Simulation summary

compound, space group, case, method, remark, result
V₄Mo₃Co, #123, -, PBEsol, -, electronic DOS in a window of about ±0.4 eV centered on the Fermi energy 0.940 states/eV per atom; spin polarization near EF 8.26 %; highest spin moment of any atom 0.889 Bohr magnetons
Sc7Si2Te2, Imm2, "Br substituting for Te (7-fold site), 1 in 6", SevenNet-l3i5 (machine-learned potential), -, substitution energy E_sub 0.5 eV
Ag₉Cu, #83, -, LDA, -, calculated Eg 0.0 eV
MgGa2SiN4, I-42m, "In substituting for Ga, 1 in 10", r²SCAN, -, unit cell dimension a 4.565 Å; c-axis length 8.547 Å; average nearest-neighbor distance at the 4-coordinate dopant site 2.117 Å; volume change per atom 1.685 %
Zr6NiSi5, Amm2, middle pair, PBEsol, -, electronic DOS in a window of about ±0.4 eV centered on the Fermi energy 0.575 states/eV per atom
Au₈Ge, #139, "(110)-oriented surface, 6.2 Å thick film", EV93, -, calculated Eg 0.0 eV
Sn₂Ge₃Te₅, #8, "(010)-oriented surface, 4.3 Å thick film", PBEsol, -, ⟨dNN⟩ 2.799 Å; distance between the top and bottom atomic planes of the slab 2.379 Å; shortest interatomic distance 2.758 Å
MgAgInS₃, #8, -, PET-OMat-S (machine-learned potential), -, bulk modulus 51 GPa
Zr₄PdAu, #123, -, r²SCAN, -, unit cell dimension a 3.308 Å; c-axis length 11.28 Å; density ρ 8.987 g/cc; ⟨dNN⟩ 2.943 Å; mean nearest-neighbour (NN) distance of zirconium for a coordination number of 13 3.159 Å
Fr₂CdSe₂, #72, "neutral interstitial H (Hᵢ), 30-atom supercell, referenced to the pure elements", HSE06, doubtful: it includes the strain energy of another functional's geometry, formation enthalpy 2.2 eV
In₂Al₅As₇, #160, "Pb substituting for In (Pb_In) (site 1 of 2), substituted fraction x = 1/6", LDA, -, calculated energy gap between occupied and unoccupied states 0.000 eV
Ti₂GeO₆, #15, "(010)-oriented surface, 12.3 Å thick film", LDA, -, EA 3.7 eV